DFT results

Formula	Space group	System	Functional	E$_{vac}$ − E$_{F}$ [eV]
UPtSn	P-62m	(10-10) surface, 6.3 Å film	BLYP+SOC	3.13
Ag$_{2}$In(0 1 0) surface	Pnma, #62	8.4 Å thick film	HISS	4.19
ZrGe(1 1 0) surface	Pnma, #62	5.1 Å thick film	r2SCAN+D3(BJ)	4.03
Cd4SSe3	C2/m	(010) surface, 5.9 Å film	r2SCAN	5.02
Ba$_{2}$MgSn$_{6}$(10$\bar{1}$0) surface	P$\bar{3}$m1, #164	6.0 Å thick film	MVS	3.23
IrPt$_{8}$(1 1 0) surface	I4/mmm, #139	11.7 Å thick film	r2SCAN+SOC	5.63
Rh$_{4}$Pd	-	thin (001)-oriented layer, ~14 Å thick ({110} of the parent cubic lattice), outermost Rh replaced by Pt	PBEsol	5.42
LiGaSi(1 1 0) surface	F$\bar{4}$3m, #216	4.1 Å thick film	r2SCAN	3.36
CaYPt$_{2}$(1 1 0) surface	Fm$\bar{3}$m, #225	4.9 Å thick film	HSEsol	2.85
Cu$_{2}$VS$_{4}$	P$\bar{4}$2m, #111	two-dimensional structure, N = 2 layers	MGGAC	6.41
Rh2Co	-	(0001) film, about 13 Å thick ({111} on the underlying cubic axes), with Ru for the outermost Rh	r2SCAN	5.29
Ru$_{2}$PtAl$_{3}$(1 0 1) surface	P4/mmm, #123	8.6 Å thick film	r2SCAN	3.92